Simulation summary

When RhGeS in P21/c is calculated with DFT-PBEsol (remark: doubtful: so small a gap may close between the k-points), the energy at which optical absorption first reaches 10 per micrometre is 0.927 eV, the optical reflectivity at a wavelength of 589 nm is 47.28 %, the n(589 nm) is 4.552, the k (589 nm) is 1.928, the n(193 nm) is 1.524 and the k (193 nm) is 2.139.
We ran DD-r²SCANH on Ca3MgZn2N2P2 in Pm, no. 6 and found that its energy at which optical absorption first reaches 10 per micrometre is 3.004 eV, its optical reflectivity at a wavelength of 589 nm is 25.36 %, its n(589 nm) is 3.029, its k (589 nm) is 0.015, its n(193 nm) is 1.810 and its k (193 nm) is 1.869.
When LuScCu2O2Se2 in P4mm, no. 99 is calculated with DFT-HSE06, the energy at which optical absorption first reaches 10 per micrometre is 2.909 eV, the optical reflectivity at a wavelength of 589 nm is 24.65 %, the n(589 nm) is 2.972, the k (589 nm) is 0.000, the n(193 nm) is 3.045 and the k (193 nm) is 1.539.
When Pb5HgS3Te3 in P3m1, no. 156 is calculated with DFT-r2SCAN, the energy at which optical absorption first reaches 10 per micrometre is 1.188 eV, the optical reflectivity at a wavelength of 589 nm is 51.61 %, the n(589 nm) is 5.079, the k (589 nm) is 2.243, the n(193 nm) is 1.222 and the k (193 nm) is 1.556.
We ran DFT-r2SCAN on Cu2ZnGeS4 (copper zinc germanium sulfide) in Ama2, no. 40 (-3% (001) biaxial strain) and found that its energy at which optical absorption first reaches 10 per micrometre is 1.867 eV, its optical reflectivity at a wavelength of 589 nm is 27.39 %, its n(589 nm) is 3.050, its k (589 nm) is 0.632, its n(193 nm) is 2.688 and its k (193 nm) is 1.633. Measurements on unstrained Cu2ZnGeS4 (phase not stated) find a refractive index of 2.65 (at 886 nm, at photon energy 1.4 eV).
We ran DFT-r2SCAN on pyrochlore bismuth stannate in Fd-3m, no. 227 (+2% strain along the [110] axis, no transverse cell relaxation) and found that its energy at which optical absorption first reaches 10 per micrometre is 3.904 eV, its optical reflectivity at a wavelength of 589 nm is 17.54 %, its n(589 nm) is 2.441, its k (589 nm) is 0.000, its n(193 nm) is 1.921 and its k (193 nm) is 1.968.
We ran DFT-r2SCAN on Mg3ZnSeTe3 in P3m1 and found that its energy at which optical absorption first reaches 10 per micrometre is 3.386 eV, its optical reflectivity at a wavelength of 589 nm is 20.41 %, its n(589 nm) is 2.648, its k (589 nm) is 0.022, its n(193 nm) is 1.905 and its k (193 nm) is 2.142.
We ran DD-PBE0 on ZrS2O8 in C2/m, no. 12 (lattice fixed to that of PtS2O8) and found that its energy at which optical absorption first reaches 10 per micrometre is 7.389 eV, its optical reflectivity at a wavelength of 589 nm is 6.045 %, its n(589 nm) is 1.652, its k (589 nm) is 0.000, its n(193 nm) is 1.842 and its k (193 nm) is 0.000.